DFT results

Calculations on Zn3Ga2 (P-3m1) with MS-B86bl yield an electronic density of states near the Fermi level (within about 0.2 eV) of 0.315 states/eV per atom.

With DFT-PBEsol, we obtain for InAl2Ti6N3 (C2/m, no. 12) a K0 of 158 GPa.

Calculations on Zr3Cu4Ga2 (P-62m) with hybrid DFT (HSE06) yield a C33 of 180.9 GPa, a C44 of 99.25 GPa, a Poisson's ratio (Voigt–Reuss–Hill average) of 0.268, a longitudinal wave velocity of the polycrystalline aggregate of 5.392 km/s, a polycrystalline transverse sound velocity of 3.038 km/s and an elastic Debye temperature θD of 397.6 K.

Calculations on CuGeAsTe (R3m, no. 160) with DFT (LDA) yield an electronic density of states near the Fermi level (within about 0.2 eV) of 0.288 states/eV per atom, a mean Fermi velocity ⟨vF⟩ of 4.593 10⁵ m/s, a G_VRH of 19.39 GPa, a polycrystalline Young's modulus (Hill) of 53.06 GPa, a C11 of 88.76 GPa and a C12 of 64.39 GPa.